r²SCAN run on (132) Mn2Co3Si surface (Cmmm) finished: work function = 4.55 eV